Calculated properties

Within r²SCAN+rVV10, an F atom (in F4W; bonded to W; one of 4 alike) of reacted WF6 (split into F4W (on N) and 2 × F (on Si)) on clean β-Si3N4(10-10) surface (coverage 0.76 per nm²) (remark: other products may be lower) is found to have a bond length F-W of 1.87 Å and a height above the adsorbate-free surface's top heavy atom of 2.2 Å.